Simulation summary

We ran GFN1-xTB (tight binding) on B6P5N [#189] and found that its mean atomic volume is 15.5 A^3/atom.
We ran optB88-vdW on Si4GeC3 [#215] (-1.6% biaxial strain in the (001) plane) and found that its mean atomic volume is 12.6 A^3/atom.
We ran PBEsol on ZrLa2CaO6 [#146] and found that its mean atomic volume is 14.7 A^3/atom.
We ran r²SCAN+D3(BJ) on Pb2MgI6 [#12] (+1.5% uniaxial strain along [010]) and found that its mean atomic volume is 40.9 A^3/atom.